{"formula": "Gd2CuO4 (gadolinium cuprate)", "sg": "I4/mmm", "xc": "HSEsol", "largest single-site spin moment (m_max) [Bohr magnetons]": 6.851}